Simulation summary

PBEsol on HSE06 geometries run on B1 magnesium oxide, scandium replacing magnesium paired with boron replacing magnesium, charge +1, spin 1/2, about Cs symmetry, nucleus: O with 1 B at 1.53 Å and 5 Mg at 2.09 to 2.40 Å, 1.53 Å from the atom with the most spin, mean of 2 alike finished: isotropic ¹⁷O hyperfine constant A_iso = -67.6 MHz, uniaxial hyperfine constant b of the oxygen-17 nucleus (A∥ = a + 2b) = -4.77 MHz, ¹⁷O quadrupole coupling constant = -4.21 MHz, atomic spin population (Voronoi partitioning) = 0.039 electrons
HSE06-D3(BJ) run on (10-10) surface of α-quartz SiO2 bearing 7.6 vicinal silanols per nm², band of the rock of CH3 bonded to Si (the highest in wavenumber of 3 such; 3 modes per cell) at the reacting site after the step O-H* + SiMe3(NMe2) → O-SiMe3* + HNMe2, 1.3 nm² cell (remark: such values missed their lab check in r2SCAN+rVV10; the product may have lower forms) finished: intensity-weighted ⟨ν̃_harm⟩ = 871 1/cm
r²SCAN with half a core hole run on a-InGaZnO (In:Ga:Zn = 1:2:1), O atom (of those within 4 Å) whose 1s level changes most at an O vacancy (charge +2) (remark: such values missed their lab check; a learned potential made the glass; some sites aren't minima in HSE06; some sites include a lasting rearrangement of the glass) finished: O K-edge XAS onset energy averaged over the 3 sites coordinated by 3 Ga (at a cross section of 0.25 Mb, broadened by 1 eV, aligned to the experimental ZnO peak) = 532.48 eV, mean O K-edge leading-edge position at 0.25 Mb for the 3 sites with 2 In and 1 Ga in the first coordination shell (1 eV broadening, calibrated to the experimental ZnO peak position) = 531.58 eV, mean O K-edge leading-edge position at 0.25 Mb for the 3 sites with 1 In and 2 Ga in the first coordination shell (1 eV broadening, calibrated to the experimental ZnO peak position) = 532.13 eV, ⟨E_onset⟩ of the O K edge (mean of 4 sites coordinated to 1 In + 2 Ga + 1 Zn, σ_abs = 0.25 Mb, broadening 1 eV, aligned to exp. ZnO peak) = 532.11 eV, O K-edge XAS centroid (528–548 eV, 1 eV broadening, calibrated to the measured ZnO peak, averaged over 34 sites) = 538.82 eV, O K-edge absorption centroid (528–548 eV, 1 eV broadening, calibrated to the measured ZnO peak, minimum over 34 sites) = 538.24 eV
HSE06 run on Ge on Ga's site with added H near the interface of SiO2 on the polar faces of GaN, 3.2 Å into the GaN from interface 1, the Ga face, (0001), of GaN against SiO2 (remark: one site in one model; this method missed its lab check) finished: defect transition level (+2/+1) above E_V of GaN = 2.44 eV
r2SCAN run on wurtzite ZnO (P63mc), Cu on Zn's site next to interstitial Li, charge +1, C1 symmetry, atom: the defect's Li, with 3 O, 1 Cu and 5 Zn as neighbours finished: largest eigenvalue of the on-site force-constant matrix (all other atoms held fixed) = 6.98 eV/Å², on-site IFC (intermediate axis, other atoms fixed) = 4.89 eV/Å², minimum principal value of the onsite force-constant tensor Φ_ii (all other atoms clamped) = 3.65 eV/Å²
HSE06 on r²SCAN geometries run on non-crystalline In-Zn oxide of metal composition In:Zn = 1:3, Zn atom (bonded to 5 O; 3.57 Å from the defect) at an O vacancy (charge +2; the missing O was bonded to 1 In and 3 Zn; nearest metals Zn at 2.4 Å, In at 2.4 Å, Zn at 2.5 Å, Zn at 2.7 Å and Zn at 2.9 Å) (remark: such values missed their lab check; a learned potential made the glass; the sign means little, as η is near 1) finished: C_Q(⁶⁷Zn) = -18.9 MHz
harmonic transition-state theory on RPBE//rev-vdW-DF2 run on bond-breaking step N2H4* → NH2NH* + H* on iodine-precovered molybdenum (110), 6.2 I nm⁻², 1.12 nm² cell (remark: any barrier to entering the layer is left out) finished: log10 of the reactive sticking coefficient at 300 °C, neglecting site blocking by the layer = -11.0
r²SCAN on HSE06 geometries run on zircon-type hafnium silicate, lanthanum replacing hafnium, charge +1, spin 1, about C1 symmetry, nucleus: Si with 4 O at 1.60 to 1.65 Å, 1.65 Å from the atom with the most spin, mean of 2 alike (remark: the defect's images may have set the spin's place; the isotropic part lacks core polarization) finished: isotropic hyperfine interaction with the ²⁹Si nucleus = 12.0 MHz, anisotropic ²⁹Si hyperfine constant b (A∥ = a + 2b) = -0.34 MHz
PBEsol run on H/Ge(100)-(2×1) at 1 ML coverage (one H on each dimerized Ge), band of the symmetric N-C stretch of CH3 bonded to N (3 modes per cell) at the reacting site after the step Ge-H* + Hf(NMe2)4 → Ge-Hf(NMe2)3* + HNMe2, 1.3 nm² cell (remark: not checked against measurements; the product may have lower forms) finished: I_IR per cell (E ⊥ surface) = 16 km/mol
r²SCAN-D4/SMD//B3LYP-D4 with 12 explicit outer waters run on acid dissociation [Ba(C2H6O7P2)(H2O)7] ⇌ [Ba(C2H5O7P2)(H2O)6]⁻ + H2O + H⁺ in aqueous solution, ligand, in any protonation state: 1-hydroxyethane-1,1-diphosphonate (remark: the same calculation in ωB97M-V/SMD missed its lab check; the method's mean absolute error on like measurements is 2.6 log units) finished: −log K_a at 25 °C = 9.5
PBEsol on HSE06 geometries run on 4H-SiC (P63mc), Al on Si's site next to interstitial F, 4H polytype, charge -1, spin 1/2, on the hexagonal site of Si, about C1 symmetry, nucleus: F with 1 Al at 1.77 Å and 1 Si at 1.83 Å, part of the defect, 2.21 Å from the atom with the most spin (remark: this charge is never the stable one; in a test radical the isotropic part was over 25% off the all-electron value) finished: a_iso(¹⁹F) = 118 MHz, anisotropic ¹⁹F hyperfine constant b (A∥ = a + 2b) = 120 MHz
ωB97X-D3(BJ) run on transition state for the gas-phase protolysis reaction Si(CH3)3(NH2) + NH3 → Si(CH3)2(NH2)2 + CH4, singlet path finished: Si-C distance (breaking bond) = 2.44 angstrom, bond order (Mayer) of the Si–C bond undergoing cleavage = 0.54, H-N distance (breaking bond) = 1.14 angstrom, bond order (Mayer) of the H–N bond undergoing cleavage = 0.62, length of the forming Si–N bond = 1.89 angstrom, Mayer bond order of the forming Si-N bond = 0.68
DD-PBE0 on HSE06 geometries run on monoclinic zirconia, titanium replacing zirconium paired with silicon replacing zirconium, charge -1, spin 1/2, about C1 symmetry, nucleus: Zr with 7 O at 2.06 to 2.29 Å, 3.34 Å from the atom with the most spin (remark: hardly checked against measurements for such a metal; the isotropic part lacks core polarization) finished: ⁹¹Zr dipolar hyperfine term T (A∥ = a_iso + 2T) = 0.36 MHz
RPBE on r²SCAN geometries run on tetragonal Ti2N (dititanium nitride) (P4_2/mnm), vacancy-assisted zirconium migration, on Ti's site, paired with a vacancy of Ti (remark: the same calculation in r2SCAN missed its lab check) finished: E_a for diffusion at constant c_v = 2.10 eV
r²SCAN+rVV10 run on wurtzite-phase Al0.67Sc0.33N (0001) layer between two grounded Ti-terminated TiN (111) contacts, 8 cation planes thick, ordered alloy with zigzag chains of the rarer cation, rock-salt TiN strained to fit the film, single domain, with In in place of all the outermost cations at its top interface, polarized toward the top interface, at the interface that the polarization points away from (remark: not checked against measurements; the electrode is strained by up to 5.6%; an interface reacted) finished: interlayer spacing between the last cation layer of the film and the first electrode layer = 2.46 angstrom, buckling of the first electrode layer = 0.08 angstrom, electrode Bader charge (half nearest the interface) = 5.83 e/nm², mean N Bader charge (outermost N sites of the film) = -2.18 e, max. height of film N above the film's terminating cation layer = 0.85 angstrom
r2SCAN run on tetragonal MoSi2 (molybdenum disilicide) (I4/mmm), cleavage through a sheet of interstitial B in the (001) plane, C11b structure, 2.44 B per nm² or 1 per 4 primitive cells of the plane, neutral cell, cut between atomic planes 1.33 Å apart, with Si outermost on both sides (remark: not checked against measurements) finished: change in relaxed cleavage energy per boron atom (energy of segregation from the crystal to the cleaved surface, negative means embrittlement) = -2.47 eV, relative change in relaxed work of separation with respect to the pure crystal = -19.6 %, Griffith work of fracture after relaxation (both fracture surfaces together) = 3.96 J/m^2
r²SCAN with half a core hole run on InGaZnO4 (amorphous, quench rate = 270 K/ps), O atom (neighbours Zn at 1.99 Å (which has 3 O), Ga at 1.99 Å (5 O), Ga at 2.05 Å (5 O), In at 2.20 Å (6 O); 2.74 Å from the defect) at an O vacancy (charge 0; the missing O was bonded to 1 Ga and 2 Zn; nearest metals Ga at 1.5 Å, Zn at 1.7 Å, Zn at 1.9 Å, Ga at 2.7 Å and Ga at 2.7 Å), 1 eV broadening, energy scale calibrated to ZnO's measured peak (remark: not checked against measurements; a learned potential made the glass; includes a lasting rearrangement of the glass) finished: O K-edge σ_abs at peak 1 of 3 = 1.49 Mb, σ_abs at O K-edge peak 2 of 3 = 0.96 Mb, O K-edge XANES peak cross-section (peak 3 of 3) = 0.63 Mb
LAK on r²SCAN geometries run on InSb (F-43m) with Zn on 3.12% of the In sites (4.5×10²⁰ cm⁻³), periodic array of neutral dopants, at the undoped r2SCAN+rVV10 lattice, no spin-orbit coupling (remark: not checked against measurements) finished: M_rms·V_cell for dopant scattering of holes (q = 0.48 Å⁻¹, states 0.25 eV from E_v) = 32 eV Å³
transition-state theory with Eckart tunneling on PW6B95-D3(BJ)//ωB97X-D3(BJ) run on gas-phase ligand exchange CoCp2 + Al(CH3)3 → Co(CH3)Cp + Al(CH3)2Cp (remark: not checked against measurements; in ωB97M-V at 300 °C it's limited by the products' separation, so only an upper bound; needs a change of spin, so may be far slower; another path, which needs no crossing of spins, may set the rate) finished: decadic logarithm of the limiting high-pressure rate constant k_∞ in cm³ molecule⁻¹ s⁻¹ at 100 °C on the quartet potential energy surface = -21.7, decadic logarithm of the limiting high-pressure rate constant k_∞ in cm³ molecule⁻¹ s⁻¹ at 200 °C on the quartet potential energy surface = -18.7, decadic logarithm of the limiting high-pressure rate constant k_∞ in cm³ molecule⁻¹ s⁻¹ at 300 °C on the quartet potential energy surface = -16.8, decadic logarithm of the limiting high-pressure rate constant k_∞ in cm³ molecule⁻¹ s⁻¹ at 400 °C on the quartet potential energy surface = -16.0
r²SCAN+rVV10//rev-vdW-DF2 run on AlH3Cl(ads) → AlH2Cl(ads) + H(ads) on Al-terminated Ni2Al3(10-11) (remark: the same calculation in rev-vdW-DF2 missed its lab check) finished: transition-state energy relative to the adsorbed reactant = 0.56 eV
rev-vdW-DF2 run on NiCl adsorbed on Si-terminated NiSi2(111) precovered with 6.1 I per nm², 1.15 nm² cell (remark: an adsorbed state may be short-lived) finished: shortest adsorbate-to-substrate Ni–Si bond distance = 2.27 angstrom, shortest bond from adsorbate Ni to surface Ni = 2.52 angstrom, shortest adsorbate-to-substrate Cl–Si bond distance = 2.15 angstrom, Ni–Cl bond length in the adsorbate = 2.45 angstrom
rev-vdW-DF2 run on an adlayer of CH3O on Co/Si-terminated CoSi2(110), 1.21 nm² cell (remark: not checked against measurements; the surface itself rearranges) finished: ΔE_f per adsorbate at θ = 10.7 nm⁻² (ref. CH4(g), H2O(g), H2(g)) = 0.67 eV
ωB97M-V/C-PCM//B3LYP-D4 run on Si-O bond breaking by H3PO4(aq) in SiO2 modeled as a Si(OH)2F-OSiH3 cluster, no further explicit waters, etchant at 1 mol/L, associative path (remark: this method missed its lab check) finished: ΔG(separated reactants → reactant complex) at 25 °C = 11.4 kJ/mol, Gibbs free energy of the first transition state (Si-O bond formation) relative to the separated reactants at 25 °C = 36.3 kJ/mol, ΔG of the first intermediate (adduct) vs. separated reactants at 25 °C = 30.7 kJ/mol, Gibbs free energy change from the isolated reactants to the second transition state (hydrogen transfer) at 25 °C = 58.0 kJ/mol, relative free energy at 25 °C of the adduct formed as the second intermediate, with the sum of the isolated reactants set to zero = 52.4 kJ/mol, free energy at 25 °C of the third activated complex (cleavage of the Si-O bond) with the separated reactants taken as zero = 53.0 kJ/mol
r²SCAN-D4//rev-vdW-DF2 run on gaseous AlC12H25N2 in the saturated vapor over solid Al2(C8H15N2)2(Et)4 (C8H15N2 has SMILES CCC(C)N=C1CCC[N-]1), molecular crystal, space group P21/c, 2 formula units per primitive cell (remark: the same calculation in rev-vdW-DF2 missed its lab check on differences between like compounds; melting and decomposition are ignored; this method overstates metal-organics' vapor pressures, on average over tenfold) finished: mole fraction at the temperature giving a vapor pressure of 1 Torr = 1
rev-vdW-DF2 run on the reaction Si2H6* → SiH3SiH2* + H* on Si-terminated tetragonal WSi2(112) precovered with 8.0 Cl per nm², 1.24 nm² cell (remark: this method missed its lab check on clean surfaces' barriers; the layer has a lower arrangement that the search missed; the saddle has no imaginary mode on a rigid slab; the surface itself rearranges; may include a further rebuilding of the surface; any barrier to entering the layer is left out) finished: apparent activation barrier, referenced to the gas-phase reactant = 0.23 eV
RPBE//r²SCAN+rVV10 run on (11-20) face of alpha-AlF3, reaction Al* + 3 F* + 3 HBr(g) → Al vacancy + AlBr3(g) + 3 HF(g) at a top Al atom (originally bonded to 5 F), 1.39 nm² cell (remark: r2SCAN+rVV10 missed its lab check on which materials etch) finished: ΔE_overall per atom removed = 2.83 eV
rev-vdW-DF2 run on reaction AlH2(iPr-amd)* → AlH2* + iPr-amd* on Al/Cu-terminated η2-CuAl(001) (axes b < c < a), iPr-amd: N,N'-diisopropylacetamidinate (remark: the barrier may be too low, as DFT didn't follow the whole path) finished: Al-N bond length in the transition state (breaking bond) = 3.07 angstrom, rigid-slab imaginary frequency at the first-order saddle point, given as a positive number = 6 1/cm, transition-state net Bader charge of the adsorbate = -0.84 e, ΔE_ZPE‡ for the forward reaction = -0.04 eV
r²SCAN+rVV10 run on free-standing ZrO2 slab (parent phase: monoclinic P21/c, orientation: (-111), cation layers: 6), 2×1 cell, bare, doped with 2 Al for Zr and 1 O vacancy per 89 Å² cell, dopants in the second cation layer (remark: not checked against measurements; the k-mesh can miss a band edge) finished: ionization energy of the surface near the dopants = 6.65 eV, IE (face away from the dopants) = 6.85 eV, electron affinity (EA) at the face closest to the dopants = 2.74 eV, surface electron affinity on the side of the slab furthest from the dopant atoms = 2.95 eV, computed band gap E_g (counting any surface states) = 3.9 eV
r2SCAN run on a-InGaZnO (In:Ga:Zn = 5:1:3), Zn atom (bonded to 4 O; 2.63 Å from the defect) at interstitial H (charge -1; as H on metal; nearest metals In at 2.0 Å, In at 2.0 Å, Zn at 2.6 Å, Zn at 3.0 Å and Ga at 3.2 Å) (remark: not checked against measurements; a learned potential made the glass; usually not the lowest form at this charge; without the cell's charged background, about 0.2 eV higher per unit of positive charge; with the core hole its sign may differ) finished: Zn 1s binding energy shift without final-state effects, relative to the Zn average in the defect-free film = 0.23 eV, ΔE_B(Zn 1s, initial state) with respect to the same site in the defect-free cell = -0.04 eV
harmonic transition-state theory on RPBE//rev-vdW-DF2 run on CpRh(COD)* -> CpRh(cyclo[CH2CH2CHCHCH2CHCHCH])* + H* on rhodium(211), cod: 1,5-cyclooctadiene (remark: an adsorbate's ring lies on the surface, and has nearly left its metal) finished: log10 of the reverse rate constant in s⁻¹ at 300 °C, per site at unit coverages = -3.9
one-shot HSE06 on r²SCAN+rVV10 orbitals and geometries run on a free-standing (111) film of 6 cation layers cut from monoclinic (P21/c) HfO2, bare, doped with 2 N for O and 1 O vacancy per 49 Å² cell, dopants in the middle layers (remark: not checked against measurements) finished: dissolution energy of N from NH3 with formation of H2O = 3.047 eV per N
HSE06 ΔSCF on r²SCAN+rVV10 geometries run on clean Si0.5Ge0.5(100)-p(2×2) with buckled dimers, C atom (in C8H13Pt; bonded to 3 H and C) of reacted Pt(MeCp)Me3 (split into C8H13Pt (on Ge and Si) and CH3 (on Si)), coverage 0.82 per nm² (remark: not checked against measurements; one random arrangement of the alloy; other products may be lower) finished: core-level C 1s binding-energy shift (relative to C bonded to 3 H and C in gaseous Pt(MeCp)Me3) = -0.50 eV